First-principles data

La4ThBi5 [I4/m] by r²SCAN+rVV10 → density 8.53 g/cm³, energy above the convex hull of competing phases 0 meV/atom, cohesive energy of the solid 4.81 eV atom⁻¹, electronic density of states at the Fermi level N(E_F) 0.28 per eV per atom
Ca2Si3 [Cmcm] by r²SCAN → density 2.51 g/cm³, energy above the convex hull of competing phases 42 meV/atom, cohesive energy of the solid 4.10 eV atom⁻¹, electronic density of states at the Fermi level N(E_F) 0.42 per eV per atom